Computed values

compound  case  functional  remark  result
CF$_2$ on a Ge(100)-(2×1) slab whose dimers each hold one SH and one H, with all SH on the same side of the row  molecular adsorbate, areal density 0.78 nm⁻²  r2SCAN+rVV10  at best metastable, as a reacted form is lower in r2SCAN+rVV10  min. nonbonded d(C···S), C in adsorbate, S in surface 2.85 Å; largest Δr(C–F) upon adsorption 0.007 Å
CO2 adsorbed on a free monolayer of MoS2, with one top S in 16 missing  coverage 0.72 per nm², intact  r2SCAN+rVV10  -  min. nonbonded d(C···S), C in adsorbate, S in surface 3.45 Å; largest Δr(C–O) upon adsorption 0.002 Å